DFT results

## atomic F adsorbed on bare α-quartz SiO2(0001), closed by siloxane bridges, 0.70/nm² coverage
r2SCAN+rVV10 results
remark: a bond of the surface opens
net Bader charge of the adsorbate: -0.86 e
adsorption-induced vacuum level shift: 0.05 eV
absolute net spin population of the adsorbate from Hirshfeld analysis: 0.00 Bohr magnetons